First-principles data

At the r2SCAN level, Sn2Ag3Au3 (No. 38) (remark: doubtful) shows a N(E) within ~0.4 eV of E_F of 0.287 states/eV per atom.
At the PBE level, the (11-20) surface of TiAl (P-6m2) (5.7 Å film) shows a WF of 3.54 eV.
According to r2SCAN, the (010) surface plane of Sr3P4 (No. 43) (4.3 Å film) has a VBM depth below vacuum of 3.29 eV.
At the MS2 level, the (111) surface plane of L12 Cu3Au (4.3 Å film) shows a WF of 5.07 eV.
At the PW91 level, the (110) surface plane of B2 AlIr (12.7 Å film) shows a computed energy gap of 0.00 eV.
According to PBE, a Sb-on-Te substitution (Sb_Te) (site 2 of 4) in Sn4PbSeTe4 (No. 42) (1 in 12) (remark: doubtful) has a total spin moment per cell of 0.378 μB and a largest local magnetic moment (spin contribution) of 0.074 μB.
At the vdW-DF-C09 level, the (0001) surface plane of lonsdaleite-type Sn (15.1 Å film, hydrogen-capped) shows a WF of 4.49 eV.
At the HSE06@PBE level, a nanosheet of MoWS4 (No. 12) (1 layer) shows an electron affinity of 3.60 eV.